When undoped CuGaSe2 (chalcopyrite, I-42d) is measured, the band gap is 1.7 eV (direct).
Task: estimate the AM05 result for Mo substituting for Ga in chalcopyrite CuGaSe2 in I-42d (25% Mo).
Answer: theoretical largest energy gap near the Fermi level 0.275 eV and theoretical electronic gap between occupied and empty levels 0.000 eV

Q: What does hybrid DFT (HSE06) give for S substituting for O (site 2 of 2) in a sheet of ScOI (1 in 8)?
A: The theoretical largest energy gap near the Fermi level is 3.035 eV and the theoretical electronic gap between occupied and empty levels is 3.035 eV.

Task: estimate the hybrid DFT (HSE06) result for Pb₃SnS₂Se₂ in P-1, No. 2.
Answer: theoretical largest energy gap near the Fermi level 0.512 eV and theoretical electronic gap between occupied and empty levels 0.512 eV

Task: estimate the DD-r2SCANH result for a Se atom occupying a Cl lattice site in ZrCl₂I₂ in P2/c, No. 13 (sublattice concentration 1/12) (remark: doubtful).
Answer: theoretical largest energy gap near the Fermi level 2.291 eV

Q: What does DFT (LDA) give for MgZrTiO₅ in Cm, No. 8?
A: The theoretical largest energy gap near the Fermi level is 2.923 eV and the theoretical electronic gap between occupied and empty levels is 2.923 eV.

Task: estimate the HISS+SOC result for Sb substituting for Bi in Bi2O2Te in I4/mmm (25% Sb).
Answer: theoretical largest energy gap near the Fermi level 0.428 eV and theoretical electronic gap between occupied and empty levels 0.428 eV

Task: estimate the hybrid DFT (HSE06) result for a nanosheet of ZnPS₃.
Answer: theoretical largest energy gap near the Fermi level 4.079 eV and theoretical electronic gap between occupied and empty levels 4.079 eV

Q: What does WC give for Ba3MnNb2O9 in P-3m1 (remark: doubtful)?
A: The theoretical largest energy gap near the Fermi level is 0.828 eV.

Task: estimate the DD-RSH-CAM result for a Br atom occupying a F lattice site (site 1 of 6) in MgScAg₂F₇ in Imm2, No. 44 (sublattice concentration 1/28).
Answer: theoretical largest energy gap near the Fermi level 6.521 eV and theoretical electronic gap between occupied and empty levels 6.521 eV

Task: estimate the r2SCAN+rVV10 result for a nanosheet of LaBrI₂.
Answer: theoretical largest energy gap near the Fermi level 2.921 eV and theoretical electronic gap between occupied and empty levels 2.921 eV

In experiments on GeSe2 (amorphous), the optical gap is 2.24 eV (298 K, approximate).
Task: estimate the DD-RSH-CAM result for cristobalite-like GeSe2 in I-42d.
Answer: theoretical largest energy gap near the Fermi level 2.590 eV and theoretical electronic gap between occupied and empty levels 2.590 eV

Task: estimate the hybrid DFT (HSE06) result for a neutral Cd-site vacancy in Cd₂HgS₂Te in Imm2, No. 44 (30-site supercell).
Answer: theoretical largest energy gap near the Fermi level 1.088 eV and theoretical electronic gap between occupied and empty levels 0.000 eV

Q: What does r2SCAN+D3(BJ)-ATM give for the neutral Rb self-interstitial in Rb₃PoH in R-3m, No. 166 (35-site supercell) (remark: doubtful: the moment doesn't fit the electron count, so bands are partly filled on this k-mesh)?
A: The theoretical largest energy gap near the Fermi level is 2.289 eV and the theoretical electronic gap between occupied and empty levels is 0.000 eV.

Task: estimate the DFT (r2SCAN) result for Ge substituting for Sn in a sheet of SnPtO4 (25% Ge).
Answer: theoretical largest energy gap near the Fermi level 2.479 eV and theoretical electronic gap between occupied and empty levels 2.479 eV

Q: What does hybrid DFT (HSE06) give for a neutral S-site vacancy (site 5 of 5) in Cd₅ZnS₅Te in Cm, No. 8 (36-site supercell)?
A: The theoretical largest energy gap near the Fermi level is 1.610 eV and the theoretical electronic gap between occupied and empty levels is 1.610 eV.

Q: What does B3PW91 give for a neutral O interstitial defect in Rb₂LiAlH₆ in P-3m1, No. 164 (60-site supercell)?
A: The theoretical largest energy gap near the Fermi level is 4.117 eV and the theoretical electronic gap between occupied and empty levels is 4.117 eV.